First-principles data

Compound & Symmetry & Theory & Lattice constant a [Å] & Density [g/cm³] & Mean distance to the nearest neighbour [Å] \\
\hline
Pb₂HfNbO₆ & Fm3̄m, #225 & r²SCAN & 8.179 & 9.491 & 2.198 \\